α-cristobalite SiO2(101) with a single-silanol surface concentration of 4.9 × 10¹⁴ cm⁻², reaction O-SiHMe(OEt)* + H2O → O-SiHMe(OH)* + EtOH (co-reactant's ligand exchange; following O-H* + SiHMe(OEt)2 → O-SiHMe(OEt)* + EtOH; the grafted Si is bonded to one O of the surface), in-plane supercell area of 1.63 nm² by HSE06-D3(BJ)//r2SCAN+rVV10 with a CCSD(T) cluster correction (remark: r2SCAN+rVV10 missed its lab check on barriers; a higher saddle may lie on the way) → activation barrier (from the adsorbed state) 1.42 eV, transition-state energy (relative to the separated reactants) 0.67 eV, reverse barrier (from the adsorbed products) 1.40 eV
amorphous Si2N2O with NH2, OH and NH surface densities of 1.7, 3.4 and 3.4 nm⁻², respectively, etch step (*N)(*O)2Si(OH) + H2O(g) → (*O)2Si(OH)2 + *NH (H2O breaking the Si-N back bond, with a neighbouring group of the surface as the proton's relay), Si site with initial Si-O bond lengths of 1.62, 1.63 and 1.63 Å and Si-N of 1.71 Å, cleavage of the 1.71 Å bond, 1.18 nm² surface cell by rev-vdW-DF2//r2SCAN+rVV10 (remark: r2SCAN+rVV10 missed its lab check on barriers; a higher saddle may lie on the way; a lower path may exist; its edge-sharing tetrahedra may be unusually reactive; one patch of a glass that a learned potential made; one site of one small amorphous model; the surface is metastable, as it has a lower form) → activation barrier (from the adsorbed state) 1.19 eV, transition-state energy (relative to the separated reactants) 0.25 eV, reverse barrier 0.50 eV
β-Si3N4(0001) with surface group densities of 6.0 nm⁻² for OH and 6.0 nm⁻² for NH, etch step (*N)2SiF2 + HF(g) + H2O(g) → (*N)SiF3 + *NH + H2O(g) (HF breaking the Si-N back bond, with H2O as the proton's relay; once the site has reacted with 1 HF; the site also has a dative bond to *NH2), simulation cell of 1.50 nm² by r2SCAN+rVV10 (remark: this method missed its lab check on barriers; a lower path may exist; the saddle may be that of another motion; the surface is metastable, as it has a lower form) → activation barrier (from the adsorbed state) 1.37 eV, transition-state energy (relative to the separated reactants) -0.15 eV, reverse barrier (from the adsorbed products) 1.26 eV, overall barrier (largest rise from any state to a later one, desorption included) 1.37 eV
Si(100)-(2×1), with one H on each dimer atom, reaction Si-H* + SiH(NMe2)3 → Si-NMe2* + SiH2(NMe2)2 (ligand's swap with surface hydrogen), 1.18 nm² cell by HSE06-D3(BJ)//r2SCAN+rVV10 (remark: not checked against measurements) → activation barrier (from the adsorbed state) 1.18 eV, transition-state energy (relative to the separated reactants) 0.50 eV, reverse barrier (from the adsorbed products) 0.85 eV, overall barrier (largest rise from any state to a later one, desorption included) 1.18 eV